Q: What does r2SCAN meta-GGA give for La2RhGa10 in I4/mmm?
A: The hyperbolic spectral bandwidth Δ(ħω) is 0.00 eV and the mean interband ε″ (800–2500 nm) is 46.

Q: What does r2SCAN meta-GGA give for Ti₂V₂C₃ in #12?
A: The K_0 is 214 GPa.